Simulation summary

DFT (PBEsol) gives Al2Cu2SeS3 in C2 (remark: without LO-TO splitting) a highest optical phonon frequency at Γ of 430 cm-1.

DFT-LDA predicts that Al4N3P in Cm (remark: without LO-TO splitting) has a highest optical phonon frequency at Γ of 658 cm-1.